[harmonic transition-state theory on RPBE//rev-vdW-DF2] the reaction Ir(C2H4)* → Ir* + C2H4* on Ir(111) precovered with 5.8 N per nm², 1.03 nm² cell (remark: the surface itself rearranges; only an estimate, as no saddle converged): log10 of the forward rate constant in s⁻¹ at 200 °C = -13.2, log10 of the forward rate constant in s⁻¹ at 300 °C = -8.9, log10 of the forward rate constant in s⁻¹ at 400 °C = -5.8, 300 °C reverse rate constant per site at unit coverages, log10(k/s⁻¹) = 1.7
[harmonic transition-state theory on rev-vdW-DF2] surface reaction N₂O_ads → N₂_ads + O_ads on Ru(0001) with 2.0 × 10¹⁴ cm⁻² of preadsorbed CH₂CHCHCH₂, 1.02 nm² surface supercell (remark: this method missed its lab check on clean surfaces' barriers): log10 of the forward rate constant in s⁻¹ at 200 °C = 11.7, log10 of the forward rate constant in s⁻¹ at 300 °C = 12.0, log10 of the forward rate constant in s⁻¹ at 400 °C = 12.2, 300 °C reverse rate constant per site at unit coverages, log10(k/s⁻¹) = -12.0, log10 of the reactive sticking probability at 300 °C, assuming no blocking by the layer = 0.0
[harmonic transition-state theory on RPBE//rev-vdW-DF2] elementary step cyclo[C(CHCH₂)CHCHCHCH]* → cyclo[C(CHCH)CHCHCHCH]* + H* on the Rh(100) surface: log10 of the forward rate constant in s⁻¹ at 200 °C = 7.4, log10 of the forward rate constant in s⁻¹ at 300 °C = 8.4, log10 of the forward rate constant in s⁻¹ at 400 °C = 9.0, 300 °C reverse rate constant per site at unit coverages, log10(k/s⁻¹) = 8.5
[harmonic transition-state theory on rev-vdW-DF2] *CH₃OH → *CH₃O + *H on Mo(110) predosed with chlorine to 8.9 atoms nm⁻², 1.12 nm² surface supercell (remark: this method missed its lab check on clean surfaces' barriers): log10 of the forward rate constant in s⁻¹ at 200 °C = 3.8, log10 of the forward rate constant in s⁻¹ at 300 °C = 4.9, log10 of the forward rate constant in s⁻¹ at 400 °C = 5.6, log10 of the reactive sticking probability at 300 °C, assuming no blocking by the layer = -8.1